First-principles data

rhombohedral Ca₄PdAu₂Ag [#166]
functional: PET-OMat-S (machine-learned potential)
remark: without LO-TO splitting
highest optical phonon frequency at Γ: 199 cm⁻¹

cubic CrIrAl₂ [#225]
functional: DFT-PBEsol
remark: without LO-TO splitting
highest optical phonon frequency at Γ: 330 cm⁻¹

tetragonal Fe₅Pt₃Pd₂ [#123]
functional: DFT (r2SCAN)
remark: without LO-TO splitting
highest optical phonon frequency at Γ: 257 cm⁻¹

MgPb3S4 [R-3m]
functional: DFT-PBEsol
remark: without LO-TO splitting
highest optical phonon frequency at Γ: 277 cm⁻¹